Relaxed structures from a DFT study of these cases:
- (cyclopentadienyl)trimethoxohafnium adsorbed on a full inhibitor layer of (dimethylamino)trimethylsilane (bound by SiMe3(NMe2) + H* → SiC3H9* + C2H7N; 2.5 per nm²) on amorphous HfO2 with 6.7 OH per nm²
- the reaction O-H* + HfCp(OMe)3 → O-Hf(C5H5)(OMe)2* + MeOH (HfCp(OMe)3 = (cyclopentadienyl)trimethoxohafnium) at a full inhibitor layer of (dimethylamino)trimethylsilane (bound by SiMe3(NMe2) + H* → SiC3H9* + C2H7N; 2.5 per nm²) on amorphous HfO2 with 6.7 OH per nm²
- the reaction O-[C3H9Si]* + HfCp(OMe)3 → O-Hf(C5H5)(OMe)2* + [C3H9Si]OMe (HfCp(OMe)3 = (cyclopentadienyl)trimethoxohafnium) at a full inhibitor layer of (dimethylamino)trimethylsilane (bound by SiMe3(NMe2) + H* → SiC3H9* + C2H7N; 2.5 per nm²) on amorphous HfO2 with 6.7 OH per nm²
- the reaction O-H* + HfCp(OMe)3 → O-Hf(OMe)3* + CpH (HfCp(OMe)3 = (cyclopentadienyl)trimethoxohafnium) at a full inhibitor layer of (dimethylamino)trimethylsilane (bound by SiMe3(NMe2) + H* → SiC3H9* + C2H7N; 2.5 per nm²) on amorphous HfO2 with 6.7 OH per nm²
- (cyclopentadienyl)trimethoxohafnium adsorbed on a full inhibitor layer of (dimethylamino)trimethylsilane (bound by SiMe3(NMe2) + H* → SiC3H9* + C2H7N; 2.5 per nm²), less one molecule per cell, on amorphous HfO2 with 6.7 OH per nm²
- the reaction O-H* + HfCp(OMe)3 → O-Hf(C5H5)(OMe)2* + MeOH (HfCp(OMe)3 = (cyclopentadienyl)trimethoxohafnium) at a full inhibitor layer of (dimethylamino)trimethylsilane (bound by SiMe3(NMe2) + H* → SiC3H9* + C2H7N; 2.5 per nm²), less one molecule per cell, on amorphous HfO2 with 6.7 OH per nm²
- the reaction O-H* + HfCp(OMe)3 → O-Hf(OMe)3* + CpH (HfCp(OMe)3 = (cyclopentadienyl)trimethoxohafnium) at a full inhibitor layer of (dimethylamino)trimethylsilane (bound by SiMe3(NMe2) + H* → SiC3H9* + C2H7N; 2.5 per nm²), less one molecule per cell, on amorphous HfO2 with 6.7 OH per nm²
- the reaction O-[C3H9Si]* + HfCp(OMe)3 → O-Hf(C5H5)(OMe)2* + [C3H9Si]OMe (HfCp(OMe)3 = (cyclopentadienyl)trimethoxohafnium) at a full inhibitor layer of (dimethylamino)trimethylsilane (bound by SiMe3(NMe2) + H* → SiC3H9* + C2H7N; 2.5 per nm²), less one molecule per cell, on amorphous HfO2 with 6.7 OH per nm²

They can include metastable forms and reference structures, such as a clean host or a free molecule. Learned potentials proposed many of the starting structures, and made any amorphous part.

A slab (C14H44Hf29O66Si2), relaxed in r2SCAN+rVV10 with the first 49 atoms held:
155
Lattice="11.0452 0 0 -0.3012 10.8186 0 0 0 30" pbc="T T F"
H 3.936 6.808 6
O 4.147 7.473 6.655
H 0.503 1.544 7.021
H 2.618 3.776 7.005
O 1.034 0.885 7.479
O 1.971 3.436 7.627
H 6.892 8.544 7.691
O 1.544 9.102 7.87
O 9.528 8.735 8.066
Hf 3.057 7.979 8.209
H 4.377 10.627 8.22
O 2.018 6.307 8.3
O 4.565 9.685 8.312
O 6.901 8.257 8.61
Hf -0.088 9.996 8.559
O 10.165 4.413 8.75
Hf 2.333 1.742 8.914
O 4.261 1.958 8.916
Hf 1.026 4.792 8.981
H 6.879 6.044 8.958
O 9.872 0.572 9.287
O 6.962 5.309 9.578
O 7.571 2.533 9.751
Hf 8.725 8.243 9.782
O 1.72 0.124 9.932
Hf 5.617 9.168 10.042
O 1.548 3.061 10.13
Hf 8.717 4.309 10.109
O 3.958 7.954 10.117
Hf 5.618 2.347 10.356
O 9.403 6.454 10.389
O 10.53 9.066 10.431
O 5.564 0.263 10.567
Hf 8.797 1.012 10.78
O 7.66 9.826 10.836
O 0.983 5.385 10.872
O 5.046 4.194 10.951
O 6.887 7.56 10.973
O 9.74 2.813 11.216
Hf 6.206 5.764 11.69
O 1.466 8.172 11.661
Hf 0.733 10.249 11.7
Hf -0.152 6.857 11.828
Hf 0.517 3.438 11.92
O 7.726 4.499 11.956
O 4.279 2.079 12.061
O 6.846 1.814 12.203
Hf 3.387 7.977 12.179
O 5.192 9.052 12.168
O 10.007 0.165 12.242
O 4.192 6.121 12.345
O 1.026 1.482 12.356
O 10.293 5.024 12.601
O 2.837 10.177 12.604
Hf 5.163 0.31 12.667
O 9.399 8.101 12.741
Hf 7.384 8.705 12.733
Hf 4.043 3.996 12.777
O 2.103 3.887 13.173
O 6.808 6.86 13.44
O 6.676 10.476 13.477
Hf 7.521 3.166 13.586
O 5.776 4.257 13.634
O 0.465 9.89 13.717
O 0.336 6.879 13.916
Hf 10.844 1.072 13.999
O 8.923 1.753 14.156
O 2.959 8.024 14.185
O -0.021 3.154 14.26
Hf 10.171 5.17 14.586
O 4.43 0.221 14.669
Hf 10.131 8.582 14.724
Hf 2.271 10.08 14.705
O 8.246 4.709 14.807
O 7.974 8.814 14.794
H 4.613 7.847 14.932
H 5.802 4.861 15.018
Hf 7.983 0.162 15.091
O 1.651 1.178 15.14
O 6.693 1.97 15.12
O 3.164 5.21 15.085
Hf 1.892 3.371 15.195
O 3.917 2.894 15.338
Hf 1.865 6.792 15.414
Hf 7.275 6.798 15.406
O 9.677 10.546 15.393
O 5.38 8.007 15.512
O 9.354 6.856 15.604
O 0.712 5.085 15.809
O 5.868 5.328 15.926
O 0.86 8.56 15.876
Hf 5.121 1.48 16.143
O 3.196 9.417 16.508
O 6.415 10.663 16.593
Hf 4.149 4.745 16.903
H 10.984 1.905 17.147
H 10.027 3.4 17.089
H 2.495 9.085 17.082
O 2.977 6.563 17.198
Hf 5.214 9.161 17.207
O 2.312 3.659 17.324
O 6.99 7.872 17.301
H 8.894 8.676 17.526
O 5.13 2.983 17.588
C 10.663 2.779 17.725
H 7.543 3.962 17.824
O 4.804 0.316 17.912
H 3.303 7.085 17.949
H 10.139 10.449 17.928
H 2.941 1.226 18.098
H 8.117 5.609 18.058
H 0.082 6.004 18.11
C 8.048 8.334 18.129
Si 1.073 3.729 18.439
H 0.664 8.357 18.375
H 10.025 2.403 18.528
H 5.341 2.863 18.517
H 0.883 0.219 18.572
C 3.626 0.568 18.65
C 7.724 4.732 18.576
O 4.877 5.407 18.663
H 8.407 7.546 18.794
O 4.47 8.424 18.849
H 7.72 9.176 18.752
C -0.266 10.385 18.817
C 0.538 5.446 18.928
H 2.795 10.461 18.884
C 0.176 8.988 19.103
H 8.521 4.38 19.238
H 1.372 6.029 19.325
H 3.877 1.067 19.591
Si 6.188 5.105 19.587
H 10.837 5.355 19.724
H 1.685 1.835 19.993
C 1.648 2.923 20.027
C 3.934 8.306 20.138
C 10.097 10.801 20.079
H 9.956 0.954 20.246
H 5.985 2.612 20.208
H 2.912 8.702 20.171
H 2.642 3.29 20.298
H 6.553 7.47 20.284
H 3.905 7.252 20.429
C -0.197 8.657 20.357
C 5.883 3.594 20.684
H 0.966 3.197 20.837
C 6.578 6.498 20.775
H -0.024 7.706 20.842
H 4.54 8.851 20.869
C 10.151 9.785 20.963
H 4.894 3.636 21.148
H 7.581 6.353 21.187
H 6.619 3.597 21.494
H 5.879 6.527 21.614
H 9.747 9.791 21.967

A slab (C9H38Hf29O66Si2), relaxed in r2SCAN+rVV10 with the first 49 atoms held:
144
Lattice="11.0452 0 0 -0.3012 10.8186 0 0 0 30" pbc="T T F"
H 3.936 6.808 6
O 4.147 7.473 6.655
H 0.503 1.544 7.021
H 2.618 3.776 7.005
O 1.034 0.885 7.479
O 1.971 3.436 7.627
H 6.892 8.544 7.691
O 1.544 9.102 7.87
O 9.528 8.735 8.066
Hf 3.057 7.979 8.209
H 4.377 10.627 8.22
O 2.018 6.307 8.3
O 4.565 9.685 8.312
O 6.901 8.257 8.61
Hf -0.088 9.996 8.559
O 10.165 4.413 8.75
Hf 2.333 1.742 8.914
O 4.261 1.958 8.916
Hf 1.026 4.792 8.981
H 6.879 6.044 8.958
O 9.872 0.572 9.287
O 6.962 5.309 9.578
O 7.571 2.533 9.751
Hf 8.725 8.243 9.782
O 1.72 0.124 9.932
Hf 5.617 9.168 10.042
O 1.548 3.061 10.13
Hf 8.717 4.309 10.109
O 3.958 7.954 10.117
Hf 5.618 2.347 10.356
O 9.403 6.454 10.389
O 10.53 9.066 10.431
O 5.564 0.263 10.567
Hf 8.797 1.012 10.78
O 7.66 9.826 10.836
O 0.983 5.385 10.872
O 5.046 4.194 10.951
O 6.887 7.56 10.973
O 9.74 2.813 11.216
Hf 6.206 5.764 11.69
O 1.466 8.172 11.661
Hf 0.733 10.249 11.7
Hf -0.152 6.857 11.828
Hf 0.517 3.438 11.92
O 7.726 4.499 11.956
O 4.279 2.079 12.061
O 6.846 1.814 12.203
Hf 3.387 7.977 12.179
O 5.192 9.052 12.168
O 10.008 0.166 12.241
O 4.193 6.121 12.345
O 1.026 1.483 12.356
O 10.293 5.023 12.602
O 2.837 10.177 12.604
Hf 5.164 0.31 12.666
O 9.4 8.102 12.743
Hf 7.386 8.706 12.732
Hf 4.044 3.994 12.781
O 2.101 3.89 13.175
O 6.814 6.861 13.44
O 6.677 10.476 13.478
Hf 7.524 3.169 13.583
O 5.78 4.264 13.632
O 0.466 9.888 13.717
O 0.335 6.878 13.918
Hf 10.846 1.072 14
O 8.924 1.754 14.152
O 2.952 8.018 14.181
O -0.022 3.153 14.266
Hf 10.17 5.171 14.588
O 4.432 0.213 14.67
Hf 10.131 8.587 14.729
Hf 2.272 10.08 14.703
O 8.248 4.706 14.809
O 7.972 8.816 14.795
H 4.618 7.836 14.934
H 5.808 4.868 15.009
Hf 7.981 0.168 15.091
O 1.657 1.181 15.135
O 6.692 1.972 15.109
O 3.159 5.215 15.088
Hf 1.889 3.372 15.195
O 3.92 2.902 15.313
Hf 1.858 6.793 15.415
Hf 7.28 6.807 15.406
O 9.674 10.548 15.383
O 5.385 8.006 15.512
O 9.355 6.859 15.606
O 0.707 5.08 15.815
O 5.871 5.336 15.92
O 0.856 8.559 15.882
Hf 5.114 1.494 16.129
O 3.191 9.381 16.495
O 6.406 10.679 16.597
Hf 4.154 4.754 16.896
H 2.474 9.019 17.031
H 10.17 3.078 17.095
O 2.981 6.561 17.198
Hf 5.206 9.175 17.194
O 2.326 3.658 17.325
O 7.013 7.907 17.298
H 0.106 1.658 17.508
H 8.737 9.068 17.471
O 5.141 2.992 17.577
H 7.543 3.997 17.788
O 4.744 0.32 17.874
C 10.773 2.616 17.883
H 3.299 7.074 17.956
H 8.126 5.635 18.067
H 0.043 5.936 18.076
C 8.086 8.421 18.073
H 3.077 1.47 18.297
H 5.352 2.874 18.506
Si 1.126 3.71 18.485
H 8.693 7.614 18.492
C 3.58 0.559 18.637
C 7.726 4.746 18.56
H 2.564 10.552 18.563
H 10.09 2.394 18.709
O 4.876 5.414 18.661
C 0.517 5.423 18.913
O 4.502 8.449 18.856
H 7.704 9.022 18.908
H 8.518 4.372 19.216
H 1.334 6.046 19.285
Si 6.196 5.126 19.577
H 3.847 0.692 19.691
H 10.826 5.334 19.719
H 1.784 1.918 20.121
C 1.802 3.008 20.085
C 3.909 8.341 20.117
H 2.891 8.75 20.103
H 5.869 2.651 20.237
H 6.562 7.498 20.202
H 2.832 3.335 20.251
H 3.854 7.288 20.412
C 5.897 3.64 20.708
C 6.592 6.544 20.728
H 1.203 3.374 20.923
H 4.484 8.882 20.875
H 7.596 6.414 21.142
H 4.967 3.759 21.269
H 6.71 3.59 21.439
H 5.895 6.601 21.567

A slab (C6H30Hf28O63Si2), relaxed in r2SCAN+rVV10 with the first 49 atoms held:
129
Lattice="11.0452 0 0 -0.3012 10.8186 0 0 0 30" pbc="T T F"
H 3.936 6.808 6
O 4.147 7.473 6.655
H 0.503 1.544 7.021
H 2.618 3.776 7.005
O 1.034 0.885 7.479
O 1.971 3.436 7.627
H 6.892 8.544 7.691
O 1.544 9.102 7.87
O 9.528 8.735 8.066
Hf 3.057 7.979 8.209
H 4.377 10.627 8.22
O 2.018 6.307 8.3
O 4.565 9.685 8.312
O 6.901 8.257 8.61
Hf -0.088 9.996 8.559
O 10.165 4.413 8.75
Hf 2.333 1.742 8.914
O 4.261 1.958 8.916
Hf 1.026 4.792 8.981
H 6.879 6.044 8.958
O 9.872 0.572 9.287
O 6.962 5.309 9.578
O 7.571 2.533 9.751
Hf 8.725 8.243 9.782
O 1.72 0.124 9.932
Hf 5.617 9.168 10.042
O 1.548 3.061 10.13
Hf 8.717 4.309 10.109
O 3.958 7.954 10.117
Hf 5.618 2.347 10.356
O 9.403 6.454 10.389
O 10.53 9.066 10.431
O 5.564 0.263 10.567
Hf 8.797 1.012 10.78
O 7.66 9.826 10.836
O 0.983 5.385 10.872
O 5.046 4.194 10.951
O 6.887 7.56 10.973
O 9.74 2.813 11.216
Hf 6.206 5.764 11.69
O 1.466 8.172 11.661
Hf 0.733 10.249 11.7
Hf -0.152 6.857 11.828
Hf 0.517 3.438 11.92
O 7.726 4.499 11.956
O 4.279 2.079 12.061
O 6.846 1.814 12.203
Hf 3.387 7.977 12.179
O 5.192 9.052 12.168
O 9.967 0.179 12.263
O 0.997 1.492 12.352
O 4.18 6.122 12.352
Hf 5.16 0.3 12.63
O 10.286 5.042 12.596
O 2.785 10.19 12.553
Hf 7.382 8.691 12.748
Hf 4.044 3.956 12.825
O 9.405 8.104 12.796
O 2.073 4 13.149
O 6.752 6.889 13.474
O 6.711 10.467 13.472
Hf 7.482 3.154 13.589
O 5.807 4.316 13.624
O 0.444 9.914 13.73
O 0.386 6.881 13.914
Hf 10.789 1.072 13.995
O -0.054 3.163 14.215
O 3.002 8.11 14.238
O 8.862 1.751 14.278
O 4.479 0.038 14.533
Hf 10.24 5.159 14.58
Hf 10.15 8.614 14.745
O 8.294 4.707 14.838
Hf 2.249 10.083 14.756
O 3.871 2.788 14.859
O 7.927 8.765 14.858
O 6.537 1.886 15.017
H 5.74 4.944 14.988
Hf 7.892 0.16 15.13
O 1.561 1.231 15.081
Hf 1.876 3.349 15.115
O 3.206 5.214 15.136
Hf 7.458 6.674 15.385
Hf 1.915 6.816 15.368
O 9.61 10.531 15.395
O 9.485 6.85 15.621
O 0.756 5.052 15.818
Hf 4.852 1.433 15.944
O 5.841 5.399 15.9
O 0.985 8.638 15.863
O 6.503 0.018 16.706
O 3.102 10.767 16.694
Hf 4.172 4.85 16.943
H 5.962 9.959 17.035
O 6.902 7.486 17.141
H 10.491 2.792 17.242
O 2.513 3.491 17.172
O 2.99 6.655 17.17
H 2.779 0.058 17.417
O 5.109 2.926 17.421
H 0.324 1.278 17.489
H 7.512 8.111 17.541
C 0.059 2.23 17.956
H 5.851 3.017 18.023
H 3.041 7.203 17.955
Si 1.549 3.219 18.506
H 0.427 5.416 18.499
H 10.467 2.017 18.82
O 4.691 5.322 18.782
H 4.955 8.348 18.8
C 0.997 4.842 19.232
H 2.894 1.302 19.381
H 7.486 6.435 19.354
H 1.856 5.441 19.543
C 2.564 2.275 19.752
C 4.598 8.006 19.775
H 3.508 8.114 19.812
H 3.459 2.85 20.002
H 0.367 4.68 20.111
Si 5.139 6.233 20.062
C 6.989 6.136 20.278
H 7.297 5.114 20.516
H 5 8.68 20.537
H 2.003 2.107 20.675
H 7.339 6.781 21.088
H 3.218 5.594 21.523
C 4.308 5.576 21.604
H 4.607 4.543 21.8
H 4.583 6.169 22.48

A slab (C14H44Hf29O66Si2), relaxed in r2SCAN+rVV10 with the first 49 atoms held:
155
Lattice="11.0452 0 0 -0.3012 10.8186 0 0 0 30" pbc="T T F"
H 3.936 6.808 6
O 4.147 7.473 6.655
H 0.503 1.544 7.021
H 2.618 3.776 7.005
O 1.034 0.885 7.479
O 1.971 3.436 7.627
H 6.892 8.544 7.691
O 1.544 9.102 7.87
O 9.528 8.735 8.066
Hf 3.057 7.979 8.209
H 4.377 10.627 8.22
O 2.018 6.307 8.3
O 4.565 9.685 8.312
O 6.901 8.257 8.61
Hf -0.088 9.996 8.559
O 10.165 4.413 8.75
Hf 2.333 1.742 8.914
O 4.261 1.958 8.916
Hf 1.026 4.792 8.981
H 6.879 6.044 8.958
O 9.872 0.572 9.287
O 6.962 5.309 9.578
O 7.571 2.533 9.751
Hf 8.725 8.243 9.782
O 1.72 0.124 9.932
Hf 5.617 9.168 10.042
O 1.548 3.061 10.13
Hf 8.717 4.309 10.109
O 3.958 7.954 10.117
Hf 5.618 2.347 10.356
O 9.403 6.454 10.389
O 10.53 9.066 10.431
O 5.564 0.263 10.567
Hf 8.797 1.012 10.78
O 7.66 9.826 10.836
O 0.983 5.385 10.872
O 5.046 4.194 10.951
O 6.887 7.56 10.973
O 9.74 2.813 11.216
Hf 6.206 5.764 11.69
O 1.466 8.172 11.661
Hf 0.733 10.249 11.7
Hf -0.152 6.857 11.828
Hf 0.517 3.438 11.92
O 7.726 4.499 11.956
O 4.279 2.079 12.061
O 6.846 1.814 12.203
Hf 3.387 7.977 12.179
O 5.192 9.052 12.168
O 9.976 0.19 12.259
O 1.006 1.5 12.355
O 4.182 6.135 12.352
Hf 5.173 0.299 12.633
O 10.29 5.046 12.586
O 2.787 10.197 12.566
Hf 4.023 3.948 12.798
O 9.413 8.121 12.813
Hf 7.385 8.665 12.776
O 2.055 4.039 13.155
O 6.814 6.861 13.5
O 6.716 10.455 13.494
Hf 7.468 3.172 13.574
O 5.786 4.33 13.578
O 0.443 9.926 13.735
O 0.39 6.878 13.915
Hf 10.785 1.084 13.994
O -0.058 3.172 14.213
O 8.852 1.77 14.29
O 3 8.125 14.255
O 4.49 0.084 14.542
Hf 10.241 5.162 14.567
O 8.273 4.763 14.716
Hf 2.253 10.11 14.745
O 3.851 2.803 14.768
H 5.605 5.138 14.808
Hf 10.142 8.628 14.765
O 7.922 8.745 14.912
O 6.531 1.922 15.023
Hf 7.883 0.179 15.147
O 1.549 1.254 15.083
Hf 1.881 3.378 15.116
O 3.181 5.253 15.16
Hf 1.883 6.831 15.374
O 9.598 10.55 15.39
Hf 7.495 6.64 15.47
O 9.528 6.845 15.632
O 5.702 5.596 15.715
O 0.749 5.033 15.832
Hf 4.823 1.523 15.927
O 0.983 8.67 15.871
H 8.887 3.701 16.55
O 3.388 0.042 16.679
O 6.505 0.101 16.739
Hf 4.218 4.982 16.946
H 6.031 10.047 17.116
O 2.641 3.452 17.18
H 5.749 7.553 17.194
O 6.713 7.623 17.225
H 10.739 2.457 17.29
O 5.271 3.13 17.316
O 2.799 6.612 17.259
H 2.742 0.161 17.38
H 6.208 3.363 17.383
O 7.805 5.225 17.413
C 8.87 4.304 17.464
H 9.834 4.814 17.576
H 9.044 8.845 17.615
H 0.627 1.03 17.692
H 10.437 7.84 18.047
C 0.316 2.007 18.071
H 2.765 7.124 18.068
H 8.759 3.606 18.297
O 5.126 5.877 18.425
H 3.577 8.957 18.425
Si 1.747 3.115 18.539
C 9.538 8.322 18.453
H 0.558 5.305 18.647
H 10.715 1.845 18.939
H 7.302 9.475 18.874
Hf 7.04 6.318 19.02
O 8.707 7.401 19.066
H 4.132 10.445 19.137
H 9.867 9.096 19.163
C 1.146 4.69 19.329
H 3.238 1.308 19.38
C 3.623 9.508 19.368
H 7.047 3.18 19.613
H 1.994 5.286 19.669
H 2.6 9.747 19.67
C 2.87 2.261 19.76
C 6.905 9.436 19.884
H 3.746 2.882 19.968
O 6.071 8.259 20.006
H 9.375 4.472 20.134
H 6.322 10.339 20.075
C 7.177 4.06 20.227
H 0.543 4.467 20.214
H 3.802 6.272 20.24
C 8.399 4.726 20.513
H 7.725 9.367 20.596
H 2.36 2.068 20.707
Si 4.537 8.561 20.673
H 5.098 4.5 20.859
C 6.147 4.74 20.903
C 3.644 6.984 21.051
H 2.576 7.211 21.121
C 8.115 5.814 21.353
C 6.724 5.834 21.584
H 8.828 6.548 21.694
H 3.945 6.519 21.99
H 5.122 10.578 22.051
H 6.202 6.558 22.189
C 4.75 9.568 22.228
H 3.781 9.661 22.726
H 5.429 9.076 22.929

A slab (C10H32Hf29O65Si), relaxed in r2SCAN+rVV10 with the first 49 atoms held:
137
Lattice="11.0452 0 0 -0.3012 10.8186 0 0 0 30" pbc="T T F"
H 3.936 6.808 6
O 4.147 7.473 6.655
H 0.503 1.544 7.021
H 2.618 3.776 7.005
O 1.034 0.885 7.479
O 1.971 3.436 7.627
H 6.892 8.544 7.691
O 1.544 9.102 7.87
O 9.528 8.735 8.066
Hf 3.057 7.979 8.209
H 4.377 10.627 8.22
O 2.018 6.307 8.3
O 4.565 9.685 8.312
O 6.901 8.257 8.61
Hf -0.088 9.996 8.559
O 10.165 4.413 8.75
Hf 2.333 1.742 8.914
O 4.261 1.958 8.916
Hf 1.026 4.792 8.981
H 6.879 6.044 8.958
O 9.872 0.572 9.287
O 6.962 5.309 9.578
O 7.571 2.533 9.751
Hf 8.725 8.243 9.782
O 1.72 0.124 9.932
Hf 5.617 9.168 10.042
O 1.548 3.061 10.13
Hf 8.717 4.309 10.109
O 3.958 7.954 10.117
Hf 5.618 2.347 10.356
O 9.403 6.454 10.389
O 10.53 9.066 10.431
O 5.564 0.263 10.567
Hf 8.797 1.012 10.78
O 7.66 9.826 10.836
O 0.983 5.385 10.872
O 5.046 4.194 10.951
O 6.887 7.56 10.973
O 9.74 2.813 11.216
Hf 6.206 5.764 11.69
O 1.466 8.172 11.661
Hf 0.733 10.249 11.7
Hf -0.152 6.857 11.828
Hf 0.517 3.438 11.92
O 7.726 4.499 11.956
O 4.279 2.079 12.061
O 6.846 1.814 12.203
Hf 3.387 7.977 12.179
O 5.192 9.052 12.168
O 9.968 0.186 12.262
O 1 1.496 12.354
O 4.183 6.129 12.354
Hf 5.169 0.302 12.637
O 10.278 5.042 12.58
O 2.787 10.195 12.561
Hf 4.033 3.952 12.81
O 9.4 8.124 12.788
Hf 7.378 8.681 12.764
O 2.064 4.02 13.156
O 6.787 6.86 13.492
O 6.703 10.459 13.503
Hf 7.487 3.153 13.583
O 5.803 4.301 13.585
O 0.441 9.929 13.729
O 0.387 6.884 13.894
Hf 10.778 1.078 13.994
O -0.065 3.165 14.201
O 8.848 1.744 14.296
O 3.008 8.126 14.25
O 4.481 0.063 14.546
Hf 10.227 5.162 14.557
Hf 10.136 8.629 14.735
O 3.856 2.806 14.842
O 8.29 4.705 14.819
Hf 2.247 10.099 14.751
H 5.759 4.842 14.937
O 7.924 8.765 14.886
O 6.516 1.91 15.014
O 1.545 1.247 15.091
Hf 1.867 3.356 15.113
O 3.209 5.252 15.138
Hf 7.88 0.163 15.169
Hf 7.44 6.665 15.437
Hf 1.885 6.833 15.357
O 9.6 10.541 15.403
O 9.487 6.86 15.557
O 0.742 5.05 15.807
O 5.86 5.271 15.86
O 0.971 8.653 15.854
Hf 4.84 1.471 15.954
H 5.579 8.483 16.475
O 6.161 7.755 16.71
O 3.089 10.793 16.69
O 6.515 0.118 16.768
Hf 4.171 4.915 16.916
H 10.488 2.948 17.215
O 2.533 3.496 17.18
O 2.833 6.627 17.204
H 2.757 0.08 17.405
H 9.634 5.331 17.412
H 6.039 10.224 17.422
H 0.215 1.379 17.466
O 5.088 2.99 17.468
H 8.246 4.227 17.537
O 7.801 6.245 17.631
H 5.994 3.115 17.769
C 0.007 2.346 17.934
C 8.673 5.168 17.909
H 2.955 7.197 17.965
Si 1.567 3.209 18.502
O 4.919 5.81 18.525
H 0.689 5.516 18.655
O 5.422 9.042 18.704
H 10.394 2.168 18.79
Hf 6.267 7.172 18.763
H 4.889 0.073 19.015
H 8.869 5.067 18.976
H 2.661 1.11 19.317
C 1.161 4.82 19.35
C 4.84 9.979 19.568
C 2.499 2.121 19.699
H 2.067 5.296 19.739
H 3.482 2.547 19.916
H 3.911 9.602 20.015
H 0.486 4.652 20.193
H 9.088 6.975 20.161
H 5.515 10.266 20.386
H 7.51 4.809 20.532
C 8.07 6.977 20.523
H 1.954 2.029 20.642
C 7.242 5.838 20.711
H 7.659 9.143 20.813
C 7.319 8.119 20.867
C 5.994 6.282 21.188
C 6.029 7.684 21.27
H 5.137 5.656 21.385
H 5.219 8.318 21.591
